| crystal | space group | functional | ρλ along the worst axis [×10⁻¹⁶ Ω m²] |
|---|---|---|---|
| Mg6ZnIn3 | P21/m | r²SCAN | 14.2 |